Computed values

| formula | symmetry | method | remark | mixing enthalpy with respect to Fm-3m Cs2SnCl6 and Fm-3m Cs2SnBr6 [meV atom⁻¹] |
|---|---|---|---|---|
| Br4 Cl2 Cs2 Sn1 | I4/mmm, no. 139 | r²SCAN | - | 4.153 |
| Br2 Cl4 Cs2 Sn1 | I4/mmm, no. 139 | r²SCAN | doubtful: the cell and its end members may not have kept one structure | 3.671 |